First-principles data

aqueous-phase Si–C scission by HF$_2$⁻ in the Si(OH)$_3$-CH$_2$SiH$_3$ cluster model of SiC or SiCO, 2 further explicit waters, etchant at 1 mol/L, associative path by ωB97M-V/SMD//B3LYP-D4 (remark: this method missed its lab check) => activation free energy at 25 °C (largest rise from the reactants or any earlier minimum) 148.1 kJ/mol, decadic logarithm of the Eyring–Polanyi rate per bond in s⁻¹ at 25 °C with etchant at 1 mol dm⁻³ -13.1, per-bond log_10(k$_{TST}$/L mol⁻¹ s⁻¹) at 25 °C in the dilute limit -13.1
low-density amorphous structure of InGaZnO$_4$ at 5.24 grams per cubic centimetre, O atom (neighbours Ga at 1.87 Å (which has 4 O), Ga at 1.88 Å (4 O), Zn at 1.99 Å (4 O); 3.12 Å from the defect) at interstitial H (charge -1; as H on metal; nearest metals Ga at 1.5 Å, Zn at 2.7 Å, Ga at 2.8 Å, Ga at 3.0 Å and In at 3.0 Å) by HSE06 ΔSCF on r2SCAN geometries (remark: not checked against measurements; a learned potential made the glass; usually not the lowest form at this charge; without the cell's charged background, about 0.2 eV higher per unit of positive charge) => XPS chemical shift ΔE$_b$ of the O 1s level relative to its mean in the defect-free film 0.21 eV
H-transfer step from adsorbed SiHF to the Mo(110) surface, SiHF* → SiF* + H* by r2SCAN+rVV10//rev-vdW-DF2 (remark: not checked against measurements) => energy change of the surface reaction, each species adsorbed on its own -0.48 eV
a-SiO$_2$ in the dried state (surface concentration of free OH: 1.4/nm²) with Si sites that are strained and exposed, reaction SiH3Me → SiH2Me* + H* (opening one of the surface's Si-O bonds; SiH3Me = methylsilane), 1.45 nm² cell by r2SCAN+rVV10 (remark: not checked against measurements; one patch of a glass that a learned potential made; the slab has a lower form) => reaction energy before product desorption, relative to the separated reactants -1.80 eV
an O vacancy in amorphous Ga-Zn oxide (Ga:Zn = 1:2), mean over sites by r2SCAN (remark: a learned potential made the glass; probably too shallow; leaves out levels buried in the valence band, so may be too shallow) => position of the filled Kohn-Sham defect state relative to the CBM, q = 0 -1.09 eV
the gas-phase oxidative addition MoBr4 + NH3 → MoH(NH2)Br4 by ωB97X-D3(BJ) => r_N–H (broken bond, product geometry) 3.12 Å, MBO(N···H) for the cleaved bond in the product 0.00, Mo–N internuclear separation for the product's new bond 1.86 Å, Mo-N Mayer BO (bond formed, product) 1.47, Mo–H internuclear separation for the product's new bond 1.65 Å, Mo-H Mayer BO (bond formed, product) 0.70
Hf(NMe2)4 adsorbed on bare monoclinic ZrO2(-111), coverage 0.75 per nm², intact by HSE06-D3//r2SCAN+rVV10 (remark: not checked against measurements) => adsorption energy E$_{ads}$ (negative = exothermic) -3.98 eV
gas-phase dissociative electron attachment e⁻ + ZnMe(vinyl) → ZnMe + C2H3⁻ by B2GP-PLYP-D3(BJ)//ωB97X-D3(BJ) (remark: not checked against measurements) => 0 K thermochemical threshold energy 2.86 eV
3C-SiC, Fe interstitial defect (Fe$_{\mathrm{i}}$), neutral, 2 unpaired electrons, 1e20 defects/cm³ by PBEsol (partly with r2SCAN force constants) + T-matrix and Boltzmann transport (remark: the same calculation in r2SCAN missed its lab check; leaves out scattering by the defect's spin or reorientation; from a small supercell, whose images affect the defect strongly; the force constants are rough) => mean defect-induced phonon scattering rate at 2 THz 0.53 ns⁻¹, mean defect-induced phonon scattering rate at 3 THz 4.0 ns⁻¹, mean defect-induced phonon scattering rate at 4 THz 26 ns⁻¹, mean defect-induced phonon scattering rate at 6 THz 250 ns⁻¹, mean defect-induced phonon scattering rate at 8 THz 130 ns⁻¹, mean defect-induced phonon scattering rate at 12 THz 100 ns⁻¹
the gas-phase dissociative ionization e⁻ + InMe(NHtBu) → InMe⁺ + NHtBu + 2 e⁻ by r2SCAN-D4//ωB97X-D3(BJ) (remark: not checked against measurements) => 0 K thermochemical threshold energy 8.64 eV
uncovered Co(0001) surface, reaction MoCl4* → MoCl3* + Cl* (further dissociation; following MoCl5 → MoCl4* + Cl*; the grafted Mo is bonded to seven Co of the surface), 0.84 nm² cell by transition-state theory on r2SCAN+rVV10 (remark: not checked against measurements) => log₁₀ of the first-order rate constant for barrier crossing at 100 °C, in s⁻¹ 9.6, log₁₀ of the first-order rate constant for barrier crossing at 200 °C, in s⁻¹ 10.3, log₁₀ of the first-order rate constant for barrier crossing at 300 °C, in s⁻¹ 10.8, log₁₀ of the first-order rate constant for barrier crossing at 400 °C, in s⁻¹ 11.1
copper interstitial in amorphous Al$_3$O$_3$N, mean over cells' lowest sites by r2SCAN+rVV10 on r2SCAN geometries (remark: not checked against measurements; a learned potential made the glass; a charge between them is left out, as it didn't stay on the guest) => charge-state transition level (1+/1-) referenced to the VBM 3.04 eV